| crystal | symmetry | case | functional | remark | result |
|---|---|---|---|---|---|
| rutile GeO2 | P42/mnm | V_O-N_O complex, in its lowest form at each charge | r2SCAN | not checked against measurements | lowest principal value of the elastic dipole tensor for q = -1, EF = E_VBM (positive = expansive) -0.7 eV; elastic dipole tensor, middle principal component, q = -1, EF at VBM, positive if the defect expands the lattice 6.7 eV; maximum principal elastic dipole, charge -1, EF − E_VBM = 0 (positive for expansion) 10.3 eV |
| antipolar Pbca-ZrO2 with 6.25% of the host cations replaced by cerium | - | clamped to the polar phase's (001) plane at -1% biaxial strain, in its own lowest orientation, one quasi-random Zr30Ce2O64 cell | LDA | not checked against measurements | smallest pseudocubic lattice constant 4.993 angstrom; intermediate edge length of the pseudocubic cell 5.086 angstrom; largest of the three pseudocubic cell lengths 5.177 angstrom |
| Al atom inserted into amorphous W64B20N16 | - | relaxed from the largest voids, mean over sites | PBEsol on r2SCAN geometries | not checked against measurements; a learned potential made the glass | dissolution energy relative to bulk Al 0.35 eV |
| gaseous BH2(AsH3) | - | name: (arsine)dihydridoboron | ωB97M-V without VV10//ωB97X-D3(BJ) | not checked against measurements | mean static electronic polarisability 8.68 Å³ |
| single gas-phase pair of neutral Co and Br atoms | - | lowest electronic state found, relative to the separate atoms | scalar-relativistic Hartree-Fock | not checked against measurements | E_int at R = 0.6 Å 851.4 eV; E_int at R = 0.7 Å 496.4 eV; E_int at R = 0.8 Å 295.4 eV; E_int at R = 0.9 Å 176.4 eV; E_int at R = 1 Å 109.0 eV; E_int at R = 1.1 Å 69.40 eV |
| an O vacancy with added 2 H near the interface of amorphous SiO2 on amorphous InGaZnO4 | - | 1.3 Å into the amorphous InGaZnO4 from interface 1 | HSE06 | one site in one model; the glass itself may hold the carrier; the passivant doesn't stay bonded at the defect; includes a wider rearrangement of the stack; an unsure charge correction; this method missed its lab check | E(+4/+2) − EV, with EV of amorphous InGaZnO4 2.57 eV |
| asymmetric 46.4° grain boundary (12 -11 5)/(16 -3 -5) (Σ29) in bcc Mo | - | - | LAK + Landauer transport | the same calculation in r2SCAN missed its lab check | specific resistance 1.02 fΩ m²; average electron reflection coefficient, incident from the (12 -11 5) grain 53.6 %; average electron reflection coefficient, incident from the (16 -3 -5) grain 55.1 %; Landauer conductance per unit cross-sectional area 0.5306 ×10¹⁵ S/m² |
| polar orthorhombic (Pca21) HfO2 | - | stress-free, uniform polarization reversal with the polar and spacer layers swapping roles | LDA | the same calculation in r2SCAN+rVV10 missed its lab check; another path to the same state is lower; real films switch at far lower fields | intrinsic coercive field from the maximum slope of the switching path, forward 22.8 MV/cm; ideal coercive field from the steepest point of the switching energy profile, backward 22.8 MV/cm |
| wurtzite GaN with Sc on 41.7% of the cation sites | - | (0001) film at 0% biaxial strain, one quasi-random Ga28Sc20N48 cell, uniform polarization reversal through the layered hexagonal structure | PBEsol | - | half the switched polarization along c 111.7 μC/cm² |
| NH3-aided aqueous reaction of water with the SiO2 model cluster Si(OH)2F-OSiH3 that breaks the Si–O bond | - | 3 further explicit waters, etchant at 1 mol/L, associative path | PBE0-D3(BJ)/SMD//B3LYP-D4 | this method missed its lab check | ΔG(separated reactants → reactant complex) at 25 °C 2.3 kJ mol⁻¹; Gibbs free energy difference ΔG at 25 °C of transition state 1 (Si-O formation accompanied by H transfer) with respect to the sum of the isolated reactants 41.1 kJ mol⁻¹; G(adduct intermediate) − G(separated reactants) at 25 °C 8.9 kJ mol⁻¹; free energy of the second transition state (Si–O bond breaking) relative to the isolated reactants at 25 °C 42.7 kJ mol⁻¹; Gibbs free energy of the product complex relative to the separated reactants at 25 °C 3.9 kJ mol⁻¹ |
| low quartz (SiO2) | - | C_O, charge 0, spin 1, about C1 symmetry | HSE06 | - | net unpaired spin on all carbon atoms combined 1.70 electrons; net unpaired spin on all oxygen atoms combined 0.20 electrons; net unpaired spin on all silicon atoms combined 0.10 electrons |
| amorphous In-Ga mixed oxide with a molar In-to-Ga ratio of 1:5 | - | O atom (bonded to 1 In and 3 Ga; 3.56 Å from the defect) at interstitial H (charge -1; as a hydroxyl; nearest metals Ga at 2.4 Å, Ga at 2.7 Å, In at 2.7 Å, Ga at 2.9 Å and Ga at 3.6 Å) | r2SCAN | such values missed their lab check; a learned potential made the glass; metals trap two of the electrons, and in HSE06 such forms are almost never as stable as charge +1; includes a lasting rearrangement of the glass | C_Q (e²qQ/h) of ¹⁷O 1.74 MHz; asymmetry parameter of the nuclear quadrupole interaction 0.78 |
| fluorite-type CoSi2 | - | In_Co | PBEsol | not checked against measurements | formation energy change ΔE_form for a -1.5% hydrostatic change in cell volume 340 meV; formation energy change ΔE_form for a +1.5% hydrostatic change in cell volume -332 meV; strain-induced change in formation energy, (001) biaxial strain of -2% 318 meV; strain-induced change in formation energy, (001) biaxial strain of +2% -390 meV; formation energy change ΔE_form (uniaxial stress ∥ [100], -1% strain) 50 meV; formation energy change ΔE_form (uniaxial stress ∥ [100], +1% strain) -57 meV |
| tetragonal perovskite BaTiO3 | - | Ni_i, in the growth that favours it most, with chemical potentials relative to the elements of 0 eV for Ni | r2SCAN with HSE06 band edges | the perfect host is probably unstable at 0 K; a lower state may be missing; not checked against measurements | formation energy at the VBM for charge state +3 -3.18 eV; formation energy at the VBM for charge state +2 -2.32 eV; formation energy ΔEf with the Fermi level at the center of the bandgap 0.99 eV |
| bond scission of adsorbed HCOOH that gives HCOO* and H* on tungsten (110) | - | - | harmonic transition-state theory on r2SCAN+rVV10//rev-vdW-DF2 | the same calculation in rev-vdW-DF2 missed its lab check on barriers | log₁₀ of the forward rate constant kf (s⁻¹) at 200 °C 7.8; log₁₀ of the forward rate constant kf (s⁻¹) at 300 °C 8.7; log₁₀ of the forward rate constant kf (s⁻¹) at 400 °C 9.4; common logarithm of the rate constant of the back reaction in s⁻¹ per site, at 300 °C and unit coverages -3.1; log10 of the fraction of gas-phase collisions with the surface that lead to reaction at 300 °C 0.0 |
| Co(acac)3 adsorbed on Co/Si-terminated CoSi(100) precovered with 15.4 Si per nm² | - | 1.56 nm² cell, acac: acetylacetonate | rev-vdW-DF2 | this method missed its lab check on clean surfaces; the surface itself rearranges; the layer is metastable | adsorption energy (negative values indicate binding) -1.04 eV; ΔΔE_ads vs. clean surface (positive = weaker binding) 1.12 eV |
| bare (111)-oriented aluminum surface | - | Cl atom (bonded to Al of the surface; Cl-surface Al 2.09 Å) of the adsorbed product of the step MoO2Cl* → MoO2* + Cl* (earlier: MoO2Cl2 dissociates at its bond to Cl), coverage 0.91 per nm² | r2SCAN+rVV10 | the product may have lower forms | Δz above the uppermost heavy atom of the adsorbate-free surface 3.3 angstrom |
| TiSi2 | Fddd | free-standing 1 nm diameter [001] nanowire, with a the shortest axis and c the longest, 48 atoms per repeat, as Ti16Si32 | PBEsol on rescaled r2SCAN geometries | this method missed its lab check on elements' work functions; partly reconstructed from the ideal cut | work function 4.17 eV |
| substitutional Ag on the S site in freestanding 2H-MoS2 monolayer | - | - | r2SCAN+rVV10 | such values missed their lab check | ε(+/0) − Ev 0.62 eV; Ec − ε(+/0) 1.14 eV; vacuum-aligned ε(+1/0) -5.54 eV; ε(0/-) − Ev 1.58 eV; Ec − ε(0/-) 0.19 eV; vacuum-aligned ε(0/-1) -4.58 eV |
| dissociative (e,2e) reaction of gas-phase BaH2 leading to neutral BaH and the H⁺ ion | - | - | ωB97M-V//ωB97X-D3(BJ) | not checked against measurements | reaction threshold energy from thermochemistry at 0 K 16.00 eV |
| reaction GaH2Cl(g) + e⁻ → GaHCl⁺(g) + H⁻(g) + e⁻ | - | - | B2GP-PLYP-D3(BJ)//ωB97X-D3(BJ) | not checked against measurements | reaction threshold energy from thermochemistry at 0 K 10.24 eV |
| first-formed intermediate of the aqueous etch step in which H2O, with the help of H3PO4, breaks the Si-N bond of Si(NH2)3-NHSiF3 (a cluster representing silicon nitride) | - | 3 further explicit waters, etchant at 1 mol/L, associative path; at this point: adduct | B3LYP-D4/C-PCM | - | interatomic distance r(Si-N) for the bond to the departing group 1.747 angstrom; d(Si–O) of the new bond 1.909 angstrom; angle of the new bond relative to the bond to the leaving group 87 ° |
| Cu atom inserted into amorphous CaMgSi2O6 | - | charge +1, mean over cells | r2SCAN | not checked against measurements; a learned potential made the glass | ΔE‡ for 10 Å migration from the lowest-energy site 1.50 eV |
| titanium-doped ZrO2 in the polar Pca2_1 phase, Ti on 6.25% of cation sites | - | (111) film at +2% biaxial strain, one quasi-random Zr30Ti2O64 cell, single domain, axis 1 the long one and 3 along the polarization as counted from fluorite | PBEsol | not checked against measurements | C11 246 GPa; C22 343 GPa; C33 349 GPa; C23 107 GPa; C13 64 GPa; C12 83 GPa |